Simulation summary

At the PBEsol level, ordered LiGaS$_{1.5}$Se$_{0.5}$ in C2 (+4.5% shear, axes [001] and [010]) shows a computed E$_g$ (direct) of 2.730 eV.

According to r²SCAN+D3(BJ), Cd$_2$ZrO$_4$ in Imma (constrained to the Mg$_2$ZrO$_4$ lattice) has a computed E$_g$ (direct) of 2.969 eV.

At the GW (G0W0@HSE06) level, LaSc2InN4 in I4/mmm shows a computed E$_g$ (direct) of 1.102 eV.

According to r2SCAN, BaInGaTe$_4$ in P-42m has a computed E$_g$ (direct) of 1.090 eV.